DFT results

Ag-for-Hf substitution in amorphous Hf₄₁Si₁₁N₄₈ (site-averaged) was studied in PBEsol on r2SCAN geometries (remark: not checked against measurements; a learned potential made the glass; some hops end in hardly any well; some hops differ from the host atom's; sites were chosen for an easy hop of the host's atom), where its difference in vacancy-mediated diffusion activation energy from Hf self-diffusion, taken as barrier difference less vacancy binding energy equals -1.10 eV.